Simulation summary

Crystal, Space group, Method, Result
La3Mg2Ni4, No. 12, r²SCAN, ⟨V_Bader⟩(La) 24.9 Å3; ⟨V_Bader⟩(Mg) 8.5 Å3; ⟨V_Bader⟩(Ni) 24.9 Å3
Li5Rh3O8, No. 2, r²SCAN, ⟨V_Bader⟩(Li) 3.0 Å3; ⟨V_Bader⟩(Rh) 10.9 Å3; ⟨V_Bader⟩(O) 12.2 Å3
Y3SeS2, No. 164, r²SCAN, ⟨V_Bader⟩(Y) 15.6 Å3; ⟨V_Bader⟩(Se) 31.0 Å3; ⟨V_Bader⟩(S) 27.1 Å3
C5H4BrNO3, Pna21, r²SCAN+rVV10, ⟨V_Bader⟩(C) 9.3 Å3; ⟨V_Bader⟩(H) 5.5 Å3; ⟨V_Bader⟩(O) 15.0 Å3; ⟨V_Bader⟩(N) 7.1 Å3; ⟨V_Bader⟩(Br) 34.3 Å3
MgAuP, No. 156, r²SCAN, ⟨V_Bader⟩(Mg) 6.3 Å3; ⟨V_Bader⟩(Au) 28.8 Å3; ⟨V_Bader⟩(P) 25.2 Å3
RbHo2Cu3S5, Cmcm, r²SCAN, ⟨V_Bader⟩(Rb) 25.2 Å3; ⟨V_Bader⟩(Ho) 14.6 Å3; ⟨V_Bader⟩(Cu) 13.9 Å3; ⟨V_Bader⟩(S) 25.5 Å3
PdN4H12I8, No. 11, r²SCAN+rVV10, ⟨V_Bader⟩(Pd) 18.8 Å3; ⟨V_Bader⟩(N) 14.1 Å3; ⟨V_Bader⟩(H) 3.8 Å3; ⟨V_Bader⟩(I) 46.5 Å3
C4H8AsOPS2, No. 2, r²SCAN+rVV10, ⟨V_Bader⟩(C) 9.8 Å3; ⟨V_Bader⟩(H) 6.0 Å3; ⟨V_Bader⟩(As) 22.1 Å3; ⟨V_Bader⟩(P) 7.8 Å3; ⟨V_Bader⟩(O) 17.2 Å3; ⟨V_Bader⟩(S) 28.2 Å3
Sr3Au4Zn2In2, P-3m1, r²SCAN, ⟨V_Bader⟩(Sr) 19.7 Å3; ⟨V_Bader⟩(Au) 33.5 Å3; ⟨V_Bader⟩(Zn) 21.3 Å3; ⟨V_Bader⟩(In) 24.6 Å3
GdCuO2, No. 194, r²SCAN, ⟨V_Bader⟩(Gd) 15.0 Å3; ⟨V_Bader⟩(Cu) 20.0 Å3; ⟨V_Bader⟩(O) 14.5 Å3
CsLuNiSe3, No. 11, r²SCAN+rVV10, ⟨V_Bader⟩(Cs) 36.8 Å3; ⟨V_Bader⟩(Lu) 14.4 Å3; ⟨V_Bader⟩(Ni) 13.2 Å3; ⟨V_Bader⟩(Se) 34.6 Å3
La3Co4Si4, No. 71, r²SCAN, ⟨V_Bader⟩(La) 20.9 Å3; ⟨V_Bader⟩(Co) 16.0 Å3; ⟨V_Bader⟩(Si) 18.7 Å3
BaMgAuAl2, No. 44, r²SCAN, ⟨V_Bader⟩(Ba) 27.0 Å3; ⟨V_Bader⟩(Mg) 7.9 Å3; ⟨V_Bader⟩(Au) 38.4 Å3; ⟨V_Bader⟩(Al) 24.2 Å3
CaMgAu4, P6/mmm, r²SCAN, ⟨V_Bader⟩(Ca) 13.7 Å3; ⟨V_Bader⟩(Mg) 6.7 Å3; ⟨V_Bader⟩(Au) 26.0 Å3
AgWO4, P2/c, r²SCAN, ⟨V_Bader⟩(Ag) 14.8 Å3; ⟨V_Bader⟩(W) 9.0 Å3; ⟨V_Bader⟩(O) 12.9 Å3
MgMoO4·H2O, No. 2, r²SCAN, ⟨V_Bader⟩(Mg) 4.7 Å3; ⟨V_Bader⟩(Mo) 10.9 Å3; ⟨V_Bader⟩(O) 16.9 Å3; ⟨V_Bader⟩(H) 1.9 Å3
PtAg14Au, No. 38, r²SCAN, ⟨V_Bader⟩(Pt) 19.6 Å3; ⟨V_Bader⟩(Ag) 16.8 Å3; ⟨V_Bader⟩(Au) 19.1 Å3
FrCu(SO4)2, No. 2, r²SCAN, ⟨V_Bader⟩(Fr) 40.8 Å3; ⟨V_Bader⟩(Cu) 9.8 Å3; ⟨V_Bader⟩(S) 3.7 Å3; ⟨V_Bader⟩(O) 15.9 Å3
SrMgGe2, Pnma, r²SCAN, ⟨V_Bader⟩(Sr) 20.4 Å3; ⟨V_Bader⟩(Mg) 7.7 Å3; ⟨V_Bader⟩(Ge) 34.0 Å3
NbSeBr3, P2/c, r²SCAN+rVV10, ⟨V_Bader⟩(Nb) 13.0 Å3; ⟨V_Bader⟩(Se) 28.3 Å3; ⟨V_Bader⟩(Br) 33.0 Å3
CrIr5, No. 189, r²SCAN, ⟨V_Bader⟩(Cr) 8.9 Å3; ⟨V_Bader⟩(Ir) 14.9 Å3
AgIn4SnS8, No. 160, r²SCAN, ⟨V_Bader⟩(Ag) 22.8 Å3; ⟨V_Bader⟩(In) 16.7 Å3; ⟨V_Bader⟩(Sn) 17.0 Å3; ⟨V_Bader⟩(S) 27.6 Å3
NiCu3, Pmmn, r²SCAN, ⟨V_Bader⟩(Ni) 11.3 Å3; ⟨V_Bader⟩(Cu) 11.1 Å3
Y3RuGa, Fmmm, r²SCAN, ⟨V_Bader⟩(Y) 18.2 Å3; ⟨V_Bader⟩(Ru) 31.8 Å3; ⟨V_Bader⟩(Ga) 32.7 Å3
La2Au3Ga4Ge, No. 115, r²SCAN, ⟨V_Bader⟩(La) 22.6 Å3; ⟨V_Bader⟩(Au) 25.7 Å3; ⟨V_Bader⟩(Ga) 16.0 Å3; ⟨V_Bader⟩(Ge) 21.4 Å3
CsBiBe2Cl8, No. 148, r²SCAN+rVV10, ⟨V_Bader⟩(Cs) 35.9 Å3; ⟨V_Bader⟩(Bi) 20.3 Å3; ⟨V_Bader⟩(Be) 1.8 Å3; ⟨V_Bader⟩(Cl) 30.9 Å3
ScFePd4Ga2, No. 123, r²SCAN, ⟨V_Bader⟩(Sc) 9.8 Å3; ⟨V_Bader⟩(Fe) 11.0 Å3; ⟨V_Bader⟩(Pd) 18.1 Å3; ⟨V_Bader⟩(Ga) 13.4 Å3
AuSnAsTe3, No. 11, r²SCAN+rVV10, ⟨V_Bader⟩(Au) 21.8 Å3; ⟨V_Bader⟩(Sn) 25.1 Å3; ⟨V_Bader⟩(As) 20.6 Å3; ⟨V_Bader⟩(Te) 33.2 Å3
Bi14Mo5O36, No. 5, r²SCAN, ⟨V_Bader⟩(Bi) 18.9 Å3; ⟨V_Bader⟩(Mo) 10.0 Å3; ⟨V_Bader⟩(O) 14.4 Å3
NaRa4B3N6, No. 229, r²SCAN, ⟨V_Bader⟩(Na) 8.9 Å3; ⟨V_Bader⟩(Ra) 28.9 Å3; ⟨V_Bader⟩(B) 4.1 Å3; ⟨V_Bader⟩(N) 21.7 Å3
C17H22O5S, No. 1, r²SCAN+rVV10, ⟨V_Bader⟩(C) 8.6 Å3; ⟨V_Bader⟩(H) 6.2 Å3; ⟨V_Bader⟩(O) 15.7 Å3; ⟨V_Bader⟩(S) 27.4 Å3
Na5SnP3, No. 14, r²SCAN, ⟨V_Bader⟩(Na) 10.4 Å3; ⟨V_Bader⟩(Sn) 22.5 Å3; ⟨V_Bader⟩(P) 43.2 Å3